When the band of the N-C stretch of CH3 bonded to N (mixed with the C-C stretch of CH3 bonded to C; skeletal bend at Hf bonded to three N and O; the lower in wavenumber of 2 such; one mode per cell) at the reacting site after the step O-H* + Hf(NEtMe)4 → O-Hf(NEtMe)3* + HNEtMe on Ge(100)-(2×1), with one OH and one H on each dimer, and every OH on the same side of the row (1.3 nm² cell) is calculated with rev-vdW-DF2 (remark: not checked against measurements; the product may have lower forms), the IR band intensity per simulation cell (electric field along the surface normal) is 2.5 km/mol.
When the reaction Ru(tmm)(CO)3 → Ru(tmm)(CO)2* + CO (Ru(tmm)(CO)3 = tricarbonyl(trimethylenemethane)ruthenium) at a full inhibitor layer of 2,2,6,6-tetramethyl-3,5-heptanedione (enol) (bound by Hthd + OH* → C11H19O2* + H2O; 1.4 per nm²), less one molecule per cell, on amorphous SiO$_{2}$ with 4.1 OH/nm² (in-plane cell area 1.45 nm²) is calculated with HSE06-D3(BJ)//r2SCAN+rVV10 (remark: not checked against measurements; one patch of a glass that a learned potential made; the slab has a lower form), the adsorbed-product state energy with respect to the isolated reactants is 0.46 eV and the overall energy change of reaction from isolated reactants to isolated products is 0.76 eV.
When an O vacancy near the interface of a-Al$_{2}$O$_{3}$ on In$_{2}$O$_{3}$(001) in the bixbyite (Ia-3) structure (2.5 Å into the bixbyite In2O3 from interface 2, total charge +1, reaction: H in the O vacancy → the vacancy + H on a nearby anion) is calculated with HISS + transition-state theory with a kT/h prefactor (remark: one path at one site in one model; not checked against measurements), the common logarithm of the forward rate coefficient in s⁻¹, with zero-point correction, at 125 °C is -12.7 and the common logarithm of the forward rate coefficient in s⁻¹, with zero-point correction, at 400 °C is -2.0.
When o-HfO$_{2}$ (Pca2₁, polar) ((011)-oriented film under +2% epitaxial (biaxial) strain, coherent switching by the shift-across (SA) path through Pbcm) is calculated with LDA (remark: not checked against measurements), the ferroelectric switching energy barrier is 162.0 meV per formula unit and the switched charge density along c divided by two (P$_{s}$) is 69.7 μC cm⁻².
When an O atom (in O2; bonded to O, and to N of the surface) of reacted O2 (split into O (on N) and O (on Si)) on amorphous Si3N4 with 4.3 NH2 and 4.3 NH per nm² (coverage 0.86 per nm²) is calculated with r2SCAN on r2SCAN+rVV10 geometries (remark: one small patch, and a learned potential made the glass; the surface is metastable, as it has a lower form; other products may be lower; less sure, as electrons probably drifted into a level that the hole pulls down), the QTAIM charge of O in the presence of the core hole, including the hole's charge is -0.19 e and the extra electrons in the adsorbate's Bader volumes with the core hole relative to the ground state (overestimate of charge transfer) is 0.79.
We ran r2SCAN-D4//ωB97X-D3(BJ) on the gas-phase dissociative electron attachment e⁻ + GaMe3(OMe2) → GaMe3⁻ + Me2O (remark: not checked against measurements) and found that its thermochemical threshold at 0 K is 0.58 eV.
When the product complex of the gas-phase silylation Al(CH3CH(CH3)O)(CH3)2 + SiH4 → Al(SiH3)(CH3)2 + CH3CH(CH3)OH (in the singlet electronic state) is calculated with PW6B95-D3(BJ)//ωB97X-D3(BJ) (remark: not checked against measurements), the ΔH_298 with respect to the isolated reactants is 45.3 kJ/mol.
When C on Si's site at the extrinsic stacking fault on (111) in SiC (F$\bar{4}$3m) (defect charge of 0) is calculated with PBEsol on r2SCAN geometries (remark: not checked against measurements), the segregation energy at the site closest to the fault plane (negative = bound) is -0.013 eV and the segregation energy at the lowest-energy site near the fault (negative = bound) is -0.024 eV.
When the gas-phase dissociation GaF3(PMe3)⁻ (in loosely held pieces) → GaF2(PMe3)⁻ (as loosely held pieces) + F is calculated with ωB97M-V//ωB97X-D3(BJ) (remark: not checked against measurements), the 0 K dissociation energy is 4.01 eV.
We ran r2SCAN on the rhodium adatom on the silicon-terminated (110) face of B20-phase RhSi (most stable termination, unreconstructed) (remark: not checked against measurements; uses lower magnetic states in which it wasn't relaxed) and found that its attempt frequency ν$_{0}$ (Vineyard) along [001] is 7.9 THz and its absolute value of the imaginary vibrational frequency at the transition state, along [001] is 1.3 THz.
We ran r2SCAN on V$_{Rh}$-mediated Re$_{Rh}$ diffusion in Rh (path: the lowest for long-range travel) (remark: a rival form or path lies close; the same calculation in PBEsol missed its lab check) and found that its lowest principal value of the elastic dipole difference, saddle point minus orientation-averaged ground state (positive = expansive) is -1.0 eV, its middle principal value of the elastic dipole difference between the transition state and the orientational average of the ground state, positive for expansion is 3.8 eV and its maximum eigenvalue of the elastic dipole difference P$_{saddle}$ − ⟨P$_{gs}$⟩, with ⟨ ⟩ the average over orientations (positive = expansive) is 13.7 eV.
We ran HSE06 on Se on Si's site in diamond cubic Si (Fd-3m) (charge +1, spin 1/2, about Td symmetry, nucleus: Si with 4 Si at 2.34 to 2.36 Å, 2.34 Å from the atom with the most spin, mean of 12 alike) and found that its integrated spin magnetization in the atom's Voronoi volume is 0.008 electrons, its net s-electron spin within the atom's projector augmented-wave sphere is -0.001 electrons, its integrated p spin density inside the atomic PAW sphere is -0.002 electrons and its d-orbital spin population in the atom's PAW sphere is 0.002 electrons.